Calculations on a free-standing (011) film of 8 cation layers cut from polar orthorhombic (Pca21) ZrO2 (polar axis c, with 1 × (O replaced by N on the positive face and O replaced by F on the negative face) per 38 Å² cell) with HSE06 on r2SCAN+rVV10 geometries (remark: not checked against measurements; the k-mesh can miss a band edge) yield an EA (bulk band edge, positive polar face) of 1.63 eV and a χ (bulk CBM, P⁻ surface) of 1.61 eV.

With r2SCAN+rVV10, we obtain for an m-HfO2 (111) slab in vacuum (P21/c, 10 cation layers) (clean surface) (remark: not checked against measurements; the k-mesh can miss a band edge) a mean electron affinity χ of the two faces, referenced to the bulk conduction band minimum of 2.84 eV.

With one-shot HSE06 on r2SCAN+rVV10 orbitals and geometries, we obtain for a free-standing (010) film of 6 cation layers cut from antipolar orthorhombic (Pbca) Hf0.5Zr0.5O2 (indexed on a 10.0 × 5.2 × 5.1 Å cell, Hf and Zr in alternate planes, in-plane lattice relaxed, with areas as cut, bare) (remark: not checked against measurements; the k-mesh can miss a band edge) an electron affinity E_ea of the termination with the higher vacuum energy, using the bulk conduction band edge of 4.16 eV and an electron affinity measured from the bulk E_C to the lower of the two surface vacuum levels of 3.33 eV.

Calculations on a free-standing rutile (P42/mnm) TiO2(100) slab with 6 cation layers (2×2 surface unit cell, area 54 Å², NH3 adsorbed on both sides, 3 on each) with one-shot HSE06 on r2SCAN+rVV10 orbitals and geometries (remark: not checked against measurements; sensitive to the arrangement of H; one-shot gaps come out too wide in this compound; the k-mesh can miss a band edge) yield an EA (average of both surfaces) of 1.58 eV and a calculated E_g (counting any surface states) of 4.13 eV.

With r2SCAN+rVV10, we obtain for an unsupported w-ZnO(10-10) film (P6_3mc, 8 cation layers) (clean surface) (remark: not checked against measurements; the k-mesh can miss a band edge) a mean electron affinity χ of the two faces, referenced to the bulk conduction band minimum of 5.07 eV.

Calculations on an unsupported MgO(100) film (NaCl structure, Fm-3m, 6 cation layers) (clean surface) with one-shot HSE06 on r2SCAN+rVV10 orbitals and geometries (remark: not checked against measurements; the k-mesh can miss a band edge) yield a mean electron affinity χ of the two faces, referenced to the bulk conduction band minimum of -0.35 eV.

With one-shot HSE06 on r2SCAN+rVV10 orbitals and geometries, we obtain for an unsupported GaN(100) film (NaCl structure, Fm-3m, 6 cation layers) (clean surface) (remark: not checked against measurements; the k-mesh can miss a band edge) a mean electron affinity χ of the two faces, referenced to the bulk conduction band minimum of 3.55 eV.

With r2SCAN+rVV10, we obtain for a free-standing (010) film of 12 cation layers cut from θ (C2/m) Al2O3 (indexed on a 11.8 × 2.9 × 5.6 Å cell, bare) (remark: not checked against measurements; the k-mesh can miss a band edge) an electron affinity E_ea of the termination with the higher vacuum energy, using the bulk conduction band edge of 2.10 eV and an electron affinity measured from the bulk E_C to the lower of the two surface vacuum levels of 1.96 eV.